Simulation summary

Formula; Space group; System; Method; Result; experiment
Zr2AlN; No. 166; -; r2SCAN+rVV10; "electronic density of states near the Fermi level (within about 0.2 eV) 0.356 states/eV per atom; average band velocity magnitude at EF 5.004 10⁵ m/s"; -
Nb2RuAl3; No. 166; -; DFT-LDA; electronic density of states near the Fermi level (within about 0.2 eV) 0.799 states/eV per atom; -
RuIr2; No. 164; -; HSE12; "electronic density of states near the Fermi level (within about 0.2 eV) 0.559 states/eV per atom; average band velocity magnitude at EF 9.778 10⁵ m/s"; -
TiMoCu2; No. 44; on the lattice of TiMoAl2; HSE06 hybrid DFT; "electronic density of states near the Fermi level (within about 0.2 eV) 0.749 states/eV per atom; average band velocity magnitude at EF 2.722 10⁵ m/s"; -
Al5N2As3; No. 44; on the lattice of Ga5N2As3; DFT (PBEsol); electronic density of states near the Fermi level (within about 0.2 eV) 0.054 states/eV per atom; -
ScPtAg; No. 107; -; BEEF-vdW; "electronic density of states near the Fermi level (within about 0.2 eV) 0.523 states/eV per atom; average band velocity magnitude at EF 4.462 10⁵ m/s"; -
MgTiZn; No. 129; -; HSE06 hybrid DFT; electronic density of states near the Fermi level (within about 0.2 eV) 0.459 states/eV per atom; -
Mg2NbZn3; No. 123; -; DFT (PBEsol); "electronic density of states near the Fermi level (within about 0.2 eV) 0.409 states/eV per atom; isotropically averaged Drude plasma energy 5.352 eV; Drude ħω_p (ab-plane component) 5.724 eV; free-carrier plasma energy in the c direction 4.516 eV; direction-averaged resistivity scaling figure of merit (ρ0λ) 11.79 10⁻¹⁶ Ω m²; in-plane ρ0 × λ (⊥ c) 10.57 10⁻¹⁶ Ω m²"; -
LaPt2Zn3; P6/mmm; on the lattice of SrPt2Zn3; HSE06 hybrid DFT; electronic density of states near the Fermi level (within about 0.2 eV) 0.389 states/eV per atom; -
W5Ru3; No. 6; -; DFT (PBEsol); "electronic density of states near the Fermi level (within about 0.2 eV) 0.826 states/eV per atom; Voigt–Reuss–Hill shear modulus 104.4 GPa; VRH Young's modulus 282.4 GPa; Poisson's ratio (Hill) 0.353; longitudinal acoustic velocity (polycrystalline average) 5.216 km s⁻¹; polycrystalline shear wave velocity 2.488 km s⁻¹"; -
MgZnInSn; No. 156; -; r2SCAN meta-GGA; "electronic density of states near the Fermi level (within about 0.2 eV) 0.377 states/eV per atom; average band velocity magnitude at EF 8.991 10⁵ m/s; isotropically averaged Drude plasma energy 6.495 eV; Drude ħω_p (ab-plane component) 6.055 eV; free-carrier plasma energy in the c direction 7.298 eV; direction-averaged resistivity scaling figure of merit (ρ0λ) 12.57 10⁻¹⁶ Ω m²"; -
HfZrTiN3; P3m1; -; HSEsol; electronic density of states near the Fermi level (within about 0.2 eV) 0.293 states/eV per atom; -
Zr2TiSSe5; No. 8; at 1 GPa; DFT-LDA; electronic density of states near the Fermi level (within about 0.2 eV) 0.194 states/eV per atom; -
IrCu3; No. 47; -; HSE06 hybrid DFT; "electronic density of states near the Fermi level (within about 0.2 eV) 0.405 states/eV per atom; average band velocity magnitude at EF 7.068 10⁵ m/s; Voigt–Reuss–Hill shear modulus 48.26 GPa; VRH Young's modulus 132.4 GPa; Poisson's ratio (Hill) 0.372; longitudinal acoustic velocity (polycrystalline average) 4.345 km s⁻¹"; -
GeSi3C3Sn; Pm; -; HLE17; electronic density of states near the Fermi level (within about 0.2 eV) 0.023 states/eV per atom; -
inverse Heusler Fe2CoSi; No. 216; -0.75% biaxial strain in the (001) plane; SCAN; "electronic density of states near the Fermi level (within about 0.2 eV) 0.308 states/eV per atom; average band velocity magnitude at EF 4.986 10⁵ m/s; DOS spin polarization near EF 78.01 %; maximum spin magnetic moment on a single atom 2.775 μB"; -
PdPtSi2; No. 26; on the lattice of CoPtSi2; HSE06 hybrid DFT; electronic density of states near the Fermi level (within about 0.2 eV) 0.173 states/eV per atom; -
NbV2Zn3; No. 12; -; r2SCAN meta-GGA; electronic density of states near the Fermi level (within about 0.2 eV) 0.630 states/eV per atom; -
D03-ordered Fe3Al; -; +2% biaxial strain in the (001) plane, other dimensions held; r2SCAN meta-GGA; "electronic density of states near the Fermi level (within about 0.2 eV) 0.818 states/eV per atom; average band velocity magnitude at EF 3.379 10⁵ m/s; DOS spin polarization near EF -59.80 %; maximum spin magnetic moment on a single atom 2.734 μB; elastic strain energy 5.726 meV per atom; average in-plane normal stress (+ tensile, − compressive) 4.313 GPa"; unstrained Fe3Al (ordered bcc, Fm-3m): ordered moment 2.14 μB (for Fe, Fe site with eight Fe neighbours)
Ta3C2; R-3c; -; HSE06 hybrid DFT; electronic density of states near the Fermi level (within about 0.2 eV) 0.384 states/eV per atom; -
NaAgCdPbO4; No. 82; -; DFT (PBEsol); electronic density of states near the Fermi level (within about 0.2 eV) 0.388 states/eV per atom; -
MoP; No. 187; +3% biaxial strain in the (11-20) plane, other dimensions held; r2SCAN meta-GGA; "electronic density of states near the Fermi level (within about 0.2 eV) 0.405 states/eV per atom; average band velocity magnitude at EF 5.987 10⁵ m/s; elastic strain energy 44.32 meV per atom; average in-plane normal stress (+ tensile, − compressive) 15.32 GPa"; -
Y2PtAl3; R-3m; -; MS2; electronic density of states near the Fermi level (within about 0.2 eV) 0.575 states/eV per atom; -
AlZr3Ti2; No. 123; -; HSE06 hybrid DFT; "electronic density of states near the Fermi level (within about 0.2 eV) 0.991 states/eV per atom; Voigt–Reuss–Hill shear modulus 39.60 GPa; VRH Young's modulus 105.4 GPa; c11 167.3 GPa; c12 42.11 GPa; c13 96.63 GPa"; -
Sr2PdAl; No. 160; -; HISS+SOC; "electronic density of states near the Fermi level (within about 0.2 eV) 0.668 states/eV per atom; average band velocity magnitude at EF 5.045 10⁵ m/s"; -
AgPtAs; No. 216; -; r2SCAN meta-GGA; "electronic density of states near the Fermi level (within about 0.2 eV) 0.459 states/eV per atom; average band velocity magnitude at EF 7.440 10⁵ m/s; isotropically averaged Drude plasma energy 5.943 eV; direction-averaged resistivity scaling figure of merit (ρ0λ) 10.55 10⁻¹⁶ Ω m²"; -
OsPdBi; No. 216; -; HSE06 hybrid DFT; "electronic density of states near the Fermi level (within about 0.2 eV) 0.444 states/eV per atom; average band velocity magnitude at EF 7.350 10⁵ m/s; Voigt–Reuss–Hill shear modulus 36.19 GPa; VRH Young's modulus 100.8 GPa; c11 192.7 GPa; c12 137.2 GPa"; -
CuSiP2; No. 115; -; DFT-LDA; "electronic density of states near the Fermi level (within about 0.2 eV) 0.323 states/eV per atom; average band velocity magnitude at EF 5.163 10⁵ m/s; Voigt–Reuss–Hill shear modulus 42.27 GPa; VRH Young's modulus 112.4 GPa; c11 149.9 GPa; c12 76.31 GPa"; -
MgAgCu; No. 129; -; HISS+SOC; electronic density of states near the Fermi level (within about 0.2 eV) 0.254 states/eV per atom; -
AuZn3; P63/mmc; on the lattice of PdZn3; HSE12s; electronic density of states near the Fermi level (within about 0.2 eV) 0.203 states/eV per atom; -
CaHfSb2; R3m; on the lattice of CaTiSb2; optB86b-vdW; "electronic density of states near the Fermi level (within about 0.2 eV) 0.276 states/eV per atom; average band velocity magnitude at EF 5.987 10⁵ m/s"; -
Ta3Tl; No. 123; at 3 GPa; HSE06 hybrid DFT; "electronic density of states near the Fermi level (within about 0.2 eV) 0.378 states/eV per atom; average band velocity magnitude at EF 4.333 10⁵ m/s"; -